DFT results

| Crystal | Case | Method | Remark | Shortest Si-Ni bond distance [Å] | Length of the longest silicon–nickel bond [Å] | Length of the Si–Si bond [Å] | Interatomic distance of the Si-Cl bond (substrate to adsorbate) [Å] |
|---|---|---|---|---|---|---|---|
| bare NiSi(010), in the setting Pnma, whose b is the shortest axis | surface Si atom (bonded to 4 Ni and Si, and to Cl of the adsorbate; level with the adsorbate-free surface's top heavy atom) beside intact adsorbed AlCl3, coverage 0.89 per nm² | r2SCAN+rVV10 | the thin slab distorts; the surface is metastable, as it has a lower form | 2.27 | 2.41 | 2.44 | 2.29 |